Calculations on orthorhombic Na2Ga2GeS6 (Fdd2, #43) (using the r²SCAN-relaxed structure) with G0W0@r2SCAN, plus r2SCAN's shift by spin-orbit coupling yield a computed smallest valence-to-conduction band separation at the same k-point of 4.54 eV. Experimentally, it has a band gap of 3.29 eV (orthorhombic).